First-principles data

When Y$_8$AsP$_3$S$_4$ in R$\bar{3}$m is calculated with r²SCAN, the minimum yttrium–phosphorus bond distance d$_{min}$ is 2.78 Å, the minimum yttrium–sulfur bond distance d$_{min}$ is 2.81 Å and the minimum yttrium–arsenic bond distance d$_{min}$ is 2.82 Å.
When Rb$_2$NpBr$_4$F$_2$ in C2/m is calculated with r²SCAN+rVV10, the minimum neptunium–fluorine bond distance d$_{min}$ is 2.09 Å, the minimum neptunium–bromine bond distance d$_{min}$ is 2.80 Å and the minimum rubidium–fluorine bond distance d$_{min}$ is 2.88 Å.
We ran r²SCAN+rVV10 on RuPdSb$_6$ in C2/m and found that its minimum ruthenium–antimony bond distance d$_{min}$ is 2.60 Å and its minimum palladium–antimony bond distance d$_{min}$ is 2.66 Å.
We ran r²SCAN on Ba$_2$CaIr$_3$O$_{12}$ in C2/m and found that its minimum iridium–oxygen bond distance d$_{min}$ is 1.85 Å, its minimum calcium–oxygen bond distance d$_{min}$ is 2.33 Å and its minimum barium–oxygen bond distance d$_{min}$ is 2.64 Å.
When WSe$_6$AtCl$_6$ in P$\bar{1}$ is calculated with r²SCAN+rVV10, the first-neighbor distance r(Se–Se) is 2.29 Å, the minimum tungsten–chlorine bond distance d$_{min}$ is 2.32 Å and the minimum selenium–astatine bond distance d$_{min}$ is 2.82 Å.
When Mn$_5$AuS$_8$ in F$\bar{4}$3m is calculated with r²SCAN, the minimum manganese–sulfur bond distance d$_{min}$ is 2.37 Å and the minimum gold–sulfur bond distance d$_{min}$ is 2.42 Å.
When C$_{11}$H$_{10}$Cl$_2$N$_2$ in Cc is calculated with r²SCAN+rVV10, the minimum hydrogen–nitrogen bond distance d$_{min}$ is 1.02 Å, the minimum carbon–hydrogen bond distance d$_{min}$ is 1.08 Å, the minimum carbon–nitrogen bond distance d$_{min}$ is 1.32 Å, the first-neighbor distance r(C–C) is 1.37 Å and the minimum carbon–chlorine bond distance d$_{min}$ is 1.74 Å.
When MgRh$_4$ in I4/m is calculated with r²SCAN, the first-neighbor distance r(Rh–Rh) is 2.64 Å and the minimum magnesium–rhodium bond distance d$_{min}$ is 2.70 Å.
We ran r²SCAN+rVV10 on LiPbPaS$_4$ in Imma and found that its minimum lithium–sulfur bond distance d$_{min}$ is 2.51 Å, its minimum protactinium–sulfur bond distance d$_{min}$ is 2.57 Å and its minimum lead–sulfur bond distance d$_{min}$ is 2.91 Å.
We ran r²SCAN on TaRu$_2$ in Pnma and found that its minimum tantalum–ruthenium bond distance d$_{min}$ is 2.61 Å.
We ran r²SCAN on KCuZrSe$_3$ in Cmcm and found that its minimum copper–selenium bond distance d$_{min}$ is 2.40 Å, its minimum zirconium–selenium bond distance d$_{min}$ is 2.72 Å and its minimum potassium–selenium bond distance d$_{min}$ is 3.29 Å.
When RbLiTiSe3 in C2/c is calculated with r²SCAN+rVV10, the minimum titanium–selenium bond distance d$_{min}$ is 2.32 Å, the minimum lithium–selenium bond distance d$_{min}$ is 2.54 Å and the minimum rubidium–selenium bond distance d$_{min}$ is 3.44 Å.
We ran r²SCAN+rVV10 on Tl(NH$_3$)$_2$Br in C2/c and found that its minimum nitrogen–hydrogen bond distance d$_{min}$ is 1.01 Å, its minimum hydrogen–bromine bond distance d$_{min}$ is 2.59 Å and its minimum thallium–nitrogen bond distance d$_{min}$ is 2.60 Å.
When cubic Laves phase HfW$_2$ is calculated with r²SCAN, the first-neighbor distance r(W–W) is 2.68 Å and the minimum hafnium–tungsten bond distance d$_{min}$ is 3.15 Å.
When C$_4$H$_5$CuN$_2$S$_3$ in P2$_1$/c is calculated with r²SCAN+rVV10, the minimum nitrogen–hydrogen bond distance d$_{min}$ is 1.02 Å, the minimum carbon–hydrogen bond distance d$_{min}$ is 1.09 Å, the minimum carbon–nitrogen bond distance d$_{min}$ is 1.18 Å, the minimum carbon–sulfur bond distance d$_{min}$ is 1.64 Å and the minimum copper–nitrogen bond distance d$_{min}$ is 1.91 Å.
When Rb$_2$SOF$_4$ in Cmcm is calculated with r²SCAN, the minimum sulfur–oxygen bond distance d$_{min}$ is 1.44 Å, the minimum sulfur–fluorine bond distance d$_{min}$ is 1.93 Å and the minimum rubidium–fluorine bond distance d$_{min}$ is 2.80 Å.
When Tl2HgZn2I6 in P-1 is calculated with r²SCAN+rVV10, the minimum zinc–iodine bond distance d$_{min}$ is 2.55 Å and the minimum thallium–mercury bond distance d$_{min}$ is 3.19 Å.
We ran r²SCAN+rVV10 on AgTa$_4$Se$_6$S$_2$ in C2/m and found that its minimum tantalum–sulfur bond distance d$_{min}$ is 2.43 Å, its minimum tantalum–selenium bond distance d$_{min}$ is 2.60 Å and its minimum silver–selenium bond distance d$_{min}$ is 2.77 Å.
We ran r²SCAN on ZrRh2 in C2/m and found that its minimum zirconium–rhodium bond distance d$_{min}$ is 2.73 Å.
When C$_{30}$H$_{24}$N$_4$ in P$\bar{1}$ is calculated with r²SCAN+rVV10, the minimum carbon–hydrogen bond distance d$_{min}$ is 1.08 Å, the minimum carbon–nitrogen bond distance d$_{min}$ is 1.33 Å and the first-neighbor distance r(C–C) is 1.38 Å.
When TiPt$_2$Zn$_2$ in C2/m is calculated with r²SCAN, the first-neighbor distance r(Zn–Zn) is 2.56 Å and the minimum titanium–platinum bond distance d$_{min}$ is 2.65 Å.
When C17H9F4N in P-1 is calculated with r²SCAN+rVV10, the minimum carbon–hydrogen bond distance d$_{min}$ is 1.08 Å, the minimum carbon–nitrogen bond distance d$_{min}$ is 1.31 Å, the minimum carbon–fluorine bond distance d$_{min}$ is 1.33 Å and the first-neighbor distance r(C–C) is 1.38 Å.
We ran r²SCAN on Na$_3$Eu$_2$(BO$_3$)$_3$ in Amm2 and found that its minimum boron–oxygen bond distance d$_{min}$ is 1.37 Å, its minimum sodium–oxygen bond distance d$_{min}$ is 2.31 Å and its minimum europium–oxygen bond distance d$_{min}$ is 2.36 Å.
When Pd$_2$ZnSi in Cmcm is calculated with r²SCAN, the minimum palladium–silicon bond distance d$_{min}$ is 2.42 Å and the minimum palladium–zinc bond distance d$_{min}$ is 2.71 Å.
When ScTi2Cu4 in I4/mmm is calculated with r²SCAN, the first-neighbor distance r(Cu–Cu) is 2.56 Å, the minimum titanium–copper bond distance d$_{min}$ is 2.64 Å and the minimum scandium–copper bond distance d$_{min}$ is 2.71 Å.
We ran r²SCAN on Ni$_2$Cu$_2$AuZn$_2$ in C2/m and found that its minimum nickel–copper bond distance d$_{min}$ is 2.49 Å, its minimum copper–zinc bond distance d$_{min}$ is 2.51 Å and its minimum nickel–gold bond distance d$_{min}$ is 2.61 Å.
We ran r²SCAN+rVV10 on TlAg$_2$InBr$_6$ in R3 and found that its minimum indium–bromine bond distance d$_{min}$ is 2.70 Å, its minimum silver–bromine bond distance d$_{min}$ is 2.82 Å and its minimum thallium–bromine bond distance d$_{min}$ is 3.16 Å.
We ran r²SCAN+rVV10 on C$_{14}$H$_{12}$F$_3$NO$_4$ in P$\bar{1}$ and found that its minimum carbon–hydrogen bond distance d$_{min}$ is 1.08 Å, its minimum carbon–oxygen bond distance d$_{min}$ is 1.22 Å, its minimum carbon–nitrogen bond distance d$_{min}$ is 1.31 Å, its minimum carbon–fluorine bond distance d$_{min}$ is 1.34 Å and its first-neighbor distance r(C–C) is 1.37 Å.
When BiPdPtO$_6$ in P$\bar{3}$1c is calculated with r²SCAN, the minimum palladium–oxygen bond distance d$_{min}$ is 1.99 Å, the minimum platinum–oxygen bond distance d$_{min}$ is 1.99 Å and the minimum bismuth–oxygen bond distance d$_{min}$ is 2.29 Å.
We ran r²SCAN+rVV10 on CrSnV3Te8 in R3m and found that its minimum vanadium–tellurium bond distance d$_{min}$ is 2.67 Å, its minimum chromium–tellurium bond distance d$_{min}$ is 2.71 Å and its minimum tin–tellurium bond distance d$_{min}$ is 2.77 Å.
When BaNi$_2$As$_4$ in I4/mmm is calculated with r²SCAN, the minimum nickel–arsenic bond distance d$_{min}$ is 2.29 Å and the minimum barium–arsenic bond distance d$_{min}$ is 3.48 Å.
When RbUI6 in C2/m is calculated with r²SCAN+rVV10, the minimum uranium–iodine bond distance d$_{min}$ is 2.91 Å and the minimum rubidium–iodine bond distance d$_{min}$ is 3.75 Å.